[r²SCAN+rVV10] a free-standing (011) film of 8 cation layers cut from polar orthorhombic (Pca21) Hf0.5Zr0.5O2, polar axis c, Hf and Zr in alternate planes, 1×2 cell, with 1 × (F⁻ added on the positive face and O replaced by F on the negative face) per 75 Å² cell (remark: not checked against measurements): vertical distance from cation layer 7 to cation layer 8, counted from the surface with positive bound charge = 1.540 angstrom